Simulation summary

| Crystal | Space group | Theory | Bulk modulus [GPa] |
|---|---|---|---|
| In2GaAlO6 | R3 | MACE-MPA-0 (machine-learned potential) | 168 |